Within DFT (PBEsol), [12̄10]-tilt (202̄1) symmetric grain boundary in hexagonal close-packed osmium (remark: the same calculation in r2SCAN missed its lab check) is found to have a GB energy of 1.322 J m⁻².
the decomposition of COOH* into CO₂* and H* over the Mo/Si-terminated (110) facet of MoSi₂ in its tetragonal phase was studied in rev-vdW-DF2 (remark: this method missed its lab check), where its reaction barrier measured from the adsorbed reactant equals 0.85 eV.
Within DFT (PBEsol), Li2PdH2 in I4/mmm (r2SCAN structure) is found to have an a-axis ρ₀λ figure of merit in the constant-mean-free-path approximation of 23.5 ×10⁻¹⁶ Ω m², a c-axis ρ₀λ figure of merit in the constant-mean-free-path approximation of 331 ×10⁻¹⁶ Ω m² and a resistivity times electron mean free path (same λ for all states, from the directional mean of the conductivity) of 34.0 ×10⁻¹⁶ Ω m².
Within scalar-relativistic MP2, an isolated pair of neutral Cu and Ga atoms (lowest electronic state found, head-on collision, by centre-of-mass energy) (remark: not checked against measurements; less sure, as one determinant describes the pair poorly) is found to have a classical turning point at 100 eV of 0.996 Å and a classical turning point at 300 eV of 0.779 Å.
gaseous GeCl3(NHtBu) (name: (tert-butylamino)trichlorogermane) was studied in ωB97M-V without VV10//ωB97X-D3(BJ), where its μ_tot equals 3.03 D.
W-substitutional Nb in freestanding ML 2H-WTe₂ was studied in HSE06 hybrid DFT (remark: depends on the cell's size; such values missed their lab check), where its trap level Et − Ev (+/0) equals -0.18 eV, its trap depth Ec − Et (+/0) equals 1.70 eV, its ε(+1/0) vs. vacuum equals -5.17 eV, its trap level Et − Ev (0/−) equals 0.43 eV, its trap depth Ec − Et (0/−) equals 1.10 eV and its ε(0/-1) vs. vacuum equals -4.57 eV.
A Si atom (in C3H9Si; bonded to 3 C, and to O of the surface) of reacted SiHMe3 (split into C3H9Si (on O) and H (on Ru)) on Ru(0001)-(2×2) with 0.25 ML of O in hcp sites (coverage 0.99 per nm²) was studied in RPBE ΔSCF on r2SCAN+rVV10 geometries (remark: not checked against measurements; other products may be lower), where its core-level Si 2p3/2 binding-energy shift (relative to Si bonded to H and 3 C in gaseous SiHMe3, after adding the adsorbate-free surface's work function) equals -0.05 eV.
the gas-phase ion-pair formation e⁻ + InMe2(NH2) → InMe(NH2)⁺ + CH3⁻ + e⁻ was studied in ωB97M-V//ωB97X-D3(BJ) (remark: not checked against measurements), where its minimum energy thermochemically required for the reaction at 0 K equals 8.92 eV.
Within r2SCAN on HSE06 geometries, interstitial H in α-Al2O3 in R-3c (charge 0, spin 1/2, about S6 symmetry, nucleus: Al with 6 O at 1.85 to 1.97 Å, 3.66 Å from the atom with the most spin, mean of 6 alike) (remark: this charge is never the stable one; the isotropic part lacks core polarization) is found to have an isotropic ²⁷Al HFCC of 5.31 MHz and a ²⁷Al dipolar hyperfine coupling b (A∥ = a_iso + 2b) of 0.68 MHz.
Within r2SCAN meta-GGA, copper diffusion by exchange with a vacancy in RuTi in Pm3̄m (on Ti's site, paired with a vacancy of Ti) (remark: not checked against measurements; an upper bound; activation energies built on it missed their lab check) is found to have a migration barrier in all three dimensions of 2.68 eV and a highest saddle-point energy for solute jumps, relative to the most stable solute–vacancy pair of 2.00 eV.
oxygen vacancy in amorphous In–Ga–Zn–O (In:Ga:Zn = 4:2:3) (mean over O sites bonded to 3 In + 1 Ga) was studied in r2SCAN meta-GGA (remark: a learned potential made the glass; not checked against measurements), where its energy relative to the mean O site, charge state +2 equals 0.02 eV.
An O atom (bonded to 1 In, 2 Ga and 1 Zn; 3.96 Å from the defect) at interstitial H (charge -1; as a hydroxyl; nearest metals Ga at 2.4 Å, Zn at 2.5 Å, Zn at 2.5 Å, Zn at 2.9 Å and Ga at 3.1 Å) in low-density a-InGaZnO₄ model with ρ = 5.53 g·cm⁻³ was studied in LAK on r2SCAN geometries (remark: such values missed their lab check; a learned potential made the glass; it may ionize in a larger cell; metals trap two of the electrons, and in HSE06 such forms are almost never as stable as charge +1; includes a lasting rearrangement of the glass), where its NQCC C_Q for ¹⁷O equals 2.31 MHz.
Ag replacing Cu at the peak of the γ-surface path for a 1/2[11̄0] displacement on (110) in Cu in Fm3̄m was studied in RPBE on r2SCAN geometries (remark: not checked against measurements), where its ΔE_seg (site adjacent to the fault plane, nearest position, negative = segregation favored) equals -0.042 eV.
Within RPBE//rev-vdW-DF2, the CH₃F adsorbate on the N/Ti-terminated TiN(100) facet (remark: the same calculation in rev-vdW-DF2 missed its lab check) is found to have an energy of adsorption (negative = exothermic) of 0.06 eV and a formation energy relative to CH₄(g), HF(g) and H₂(g) of 1.27 eV.
A silver-for-silicon substitution (Ag_{Si}) in beta-Si₃N₄ in P6₃/m (net spin 3 μB at charge 0 and 2 μB at charge -1) was studied in DD-r2SCAN, where its trap level Et − Ev (0/−) equals 1.43 eV and its trap depth Ec − Et (0/−) equals 5.52 eV.
the gas-phase dissociative ionization e⁻ + TaOBr → TaBr⁺ + O + 2 e⁻ was studied in r2SCAN-D4//ωB97X-D3(BJ) (remark: not checked against measurements; a ground state's spin is unsure), where its minimum energy thermochemically required for the reaction at 0 K equals 15.48 eV.
an isolated pair of neutral Ba and Os atoms (lowest electronic state found, positive if the Os end is positive) was studied in scalar-relativistic r2SCAN, where its dipole moment μ at an interatomic distance of 0.9 Å equals 3.06 D, its dipole moment μ at an interatomic distance of 1 Å equals -0.72 D, its dipole moment μ at an interatomic distance of 1.1 Å equals -0.96 D, its dipole moment μ at an interatomic distance of 1.2 Å equals -0.78 D, its dipole moment μ at an interatomic distance of 1.3 Å equals -0.64 D and its dipole moment μ at an interatomic distance of 1.4 Å equals -0.65 D.
Within r2SCAN-D4//ωB97X-D3(BJ), the gas-phase dissociative electron attachment e⁻ + PCl2(NHtBu) → PCl2⁻ + NHtBu (remark: not checked against measurements) is found to have a minimum energy thermochemically required for the reaction at 0 K of 1.61 eV.
Within a collision-limit estimate on ωB97M-V//PBE0-D3(BJ), the gas-phase reaction Mo(NtBu)2I2 → Mo(NtBu)2I + I (remark: not checked against measurements) is found to have a log10 k∞ (s⁻¹), upper bound, 200 °C of -11.8, a log10 k∞ (s⁻¹), upper bound, 300 °C of -6.6 and a log10 k∞ (s⁻¹), upper bound, 400 °C of -3.0.
Within a collision-limit estimate on CCSD(T)//PBE0-D3(BJ), the gas-phase reaction MoCl5(thf) → MoCl5 + THF (thf: tetrahydrofuran) (remark: not checked against measurements) is found to have a log10 k∞ (s⁻¹), upper bound, 200 °C of 9.3, a log10 k∞ (s⁻¹), upper bound, 300 °C of 10.9 and a log10 k∞ (s⁻¹), upper bound, 400 °C of 12.0.
the gas-phase reaction CH3CHCHCCH → CH2CHCHCCH + H was studied in rev-vdW-DF2//PBE0-D3(BJ), where its 298 K enthalpy of reaction equals 335.7 kJ mol⁻¹.
the gas-phase dissociation MoCp2Br2 → MoCp2Br + Br was studied in ωB97M-V//ωB97X-D3(BJ) (remark: not checked against measurements), where its ΔE_diss(0 K) equals 2.27 eV.
Within ωB97M-V//r2SCAN+rVV10, the reaction Ga(CH3)2* + F* → Ga vacancy + GaF(CH3)2(g) at a top Ga atom (originally bonded to 6 F) on hexacoordinate site on the (011̄2) face of GaF₃ (2.01 nm² cell) (remark: not checked against measurements; a state may be metastable) is found to have a desorption energy of the etching product of 3.27 eV.
Within r2SCAN+rVV10, the perovskite phase of LaYbO₃ (stress-free, space group Pnma) (remark: not checked against measurements) is found to have an effective coordination number of Yb of 6, a largest Yb displacement magnitude u_max from ideal positions of 0.00 Å and a largest O displacement magnitude u_max from ideal positions of 0.75 Å.
the surface reaction Rh(CH₂CHCH₂)₂(ads) + H(ads) → Rh(CH₂CHCH₂)(ads) + CH₃CHCH₂(ads) on the Si-terminated (011) surface of MnP-type RhSi (lattice parameters b < a < c) was studied in rev-vdW-DF2 (remark: this method missed its lab check; the saddle is only one stage's, and another may be higher; DFT didn't follow the whole path), where its E_act vs. separately adsorbed reactants equals 0.87 eV.
gaseous C2F5I⁺ (doublet, cation of: pentafluoroiodoethane) was studied in ωB97X-D3(BJ), where its minimum Hirshfeld charge on a single F atom equals -0.04 e, its highest Hirshfeld charge on any F atom equals 0.01 e, its minimum Hirshfeld charge on a single C atom equals 0.17 e, its highest Hirshfeld charge on any C atom equals 0.21 e, its I Hirshfeld charge equals 0.67 e and its lowest Hirshfeld spin population on a single F atom equals 0.00.
Within optB88-vdW//r2SCAN+rVV10, an inhibitor layer of (dimethylamino)trimethylsilane (bound by SiMe3(NMe2) + H* → SiC3H9* + C2H7N) on Si0.5Ge0.5(100)-(2×1), with one H on each dimer atom (1.22 nm² cell) (remark: r2SCAN+rVV10 missed its lab check on layers' densities and losses; this layer may not form) is found to have an areal density at saturation (limit: no sites left, or further molecules bound more than 0.5 eV less strongly than the first) of 2.4 molecules per nm².
Within LAK + defect scattering theory, a nitrogen interstitial (Nᵢ) in Hf₂Si in I4/mcm (remark: not checked against measurements) is found to have an orientationally averaged specific residual resistivity (dilute limit) of 63.8 μΩ cm per at.%.
oxygen vacancy in amorphous In–Ga–Zn–O (In:Ga:Zn = 3:2:1) (174-atom sample no. 8) was studied in HSE06 + transition-state theory with r2SCAN prefactors (remark: a learned potential made the glass; not checked against measurements), where its log D (base 10, D in cm²/s) at 100 °C with EF pinned at the CBM and trapping in the 0 charge state equals -20.7, its log D (base 10, D in cm²/s) at 200 °C with EF pinned at the CBM and trapping in the 0 charge state equals -16.7, its log D (base 10, D in cm²/s) at 300 °C with EF pinned at the CBM and trapping in the 0 charge state equals -14.1 and its log D (base 10, D in cm²/s) at 400 °C with EF pinned at the CBM and trapping in the 0 charge state equals -12.2.
Within transition-state theory on ωB97M-V//r2SCAN+rVV10, the reaction C-H* + RuO4 → C-(RuO4·H)* at a full inhibitor layer of (dimethylamino)trimethylsilane (bound by SiMe3(NMe2) + H* → SiC3H9* + C2H7N; 0.7 per nm²) on SiOCH model surface of methylated a-SiO₂ (2.8 Si-CH₃/nm², 1.4 OH/nm²) (1.45 nm² cell, gas at 10 Pa) (remark: not checked against measurements; its electronic state is in doubt; one patch of a glass that a learned potential made; the slab may have a lower form; with estimated vibrations) is found to have an Arrhenius parameter Ea for the rate constant from the adsorbed state at 250 °C of 1.26 eV, a lg(k/s⁻¹) for the reaction starting from the adsorbed state, 250 °C of -0.3, a log kb (base 10, backward reaction, s⁻¹) at 250 °C of -13.5 and a log10 of the site-normalised forward rate (s⁻¹) at 250 °C, reverse step neglected of -6.9.
an O vacancy near the interface of amorphous HfO2 on amorphous InGaZn4O7 (4.3 Å into the amorphous HfO2 from interface 2, at a site bonded to 4 Hf) was studied in HSE06 hybrid DFT (remark: one site in one model; shallow levels aren't counted; a lower structure may be missing), where its thermodynamically stable charge state for all Fermi levels in the gap of amorphous InGaZn₄O₇ equals 2 e.
Within LC-ωPBE-D3(BJ)/SMD//B3LYP-D4, Si–O bond breaking mediated by two HF in the SiO₂ model compound Si(OSiH₃)F₂-OSiH₃ in water (3 further explicit waters, etchant at 1 mol/L, its parts already together, an alternative to the lowest path found, associative path) (remark: this method missed its lab check) is found to have a ΔG‡ at 25 °C (maximum rise in G from the reactants or any prior minimum) of 56.0 kJ mol⁻¹.